Calculated properties

NH3OF4 (space group R3m)
functional: r²SCAN+rVV10
volume: 12 Å³/atom

rhombohedral LuInF6 (space group R-3)
functional: HSE06 hybrid DFT
calculated band gap: 7.9 eV

triclinic Re3BeAlSi4 (space group P1)
functional: r2SCAN meta-GGA
density: 10.31 g/cm³
cohesive energy: 5.81 eV/atom

monoclinic Te3O8 (space group C2)
functional: r²SCAN+rVV10
density: 5.89 g/cm³
energy above competing phases: 18 meV/atom
cohesive energy: 3.78 eV/atom

cubic NiHg (space group Pm-3m), compare: mixture
functional: PBE against the same mixture
energy in PBE above the mixture of its competing phases: 206 meV per atom

monoclinic LuCO3(OH) (space group C2/m)
functional: r²SCAN+D4
formation energy: -2.2 eV/atom

cubic LiAlC (space group F-43m), element: Li
functional: r2SCAN meta-GGA
binding energy of the loosest Li atom: 1.49 eV
voltage for the loosest Li atom: 1.49 V
volume that the loosest Li atom takes up: 3.6 Å³
change of the cell's net moment with one Li atom removed: 0.00 μB

tetragonal Pt2CuIn (space group I4/mmm)
functional: r2SCAN meta-GGA
resistivity at 300 K: 4 μΩ cm

tetragonal Sr(HF2)F (space group P4/nmm)
functional: HSE06 hybrid DFT
calculated least direct gap: 9.37 eV

CaLu2Te2Br4 (space group C2/m), start: r²SCAN
functional: G₀W₀@r²SCAN
least direct gap by G0W0 from r2SCAN: 3.60 eV
excess of the least direct gap over the band gap by G0W0 from r2SCAN: 0.11 eV

Heusler CuAuZn2 (space group Fm-3m)
functional: r2SCAN meta-GGA
width of the clear window above the lowest plasmon: 0.00 eV
width of the hyperbolic range of photon energy: 0.00 eV
chroma C*: 28
lightness L*: 84
redness a*: 25
yellowness b*: 14

hexagonal RaSrAs2 (space group P-62m), temperature: 300
functional: Boltzmann equation in PET-MAD, on a structure that the potential relaxed and DFT didn't
mean lattice thermal conductivity at 300 K by the Boltzmann equation in a learned potential: 1.22 W/(m K)
lattice thermal conductivity in its best direction at 300 K by the Boltzmann equation in a learned potential: 1.27 W/(m K)
lattice thermal conductivity in its worst direction at 300 K by the Boltzmann equation in a learned potential: 1.20 W/(m K)
ratio of the best direction's lattice thermal conductivity to the worst's at 300 K by the Boltzmann equation in a learned potential: 1.06
mean lattice thermal conductivity with one isotope of each element at 300 K by the Boltzmann equation in a learned potential: 1.23 W/(m K)
mean width of the phonons, as a share of their frequency, at 300 K by the Boltzmann equation in a learned potential: 2.9 %